Calculated properties

At the HSE06 hybrid DFT level, BaZrO3 (space group Imma) shows a high-frequency dielectric constant ε∞ of 4.24, a refr. index of 2.06, a double refraction of 0.001, a below-gap reflectance of 0.120 and a high-frequency polarizability α∞ of 9.22 Å³ per formula unit. Measurements on BaZrO3 (Pm-3m) find an electronic permittivity of 4.

According to r2SCAN meta-GGA, CrAg2F8 (space group P-1) (remark: has imaginary modes) has a largest imaginary phonon frequency of -41 cm⁻¹.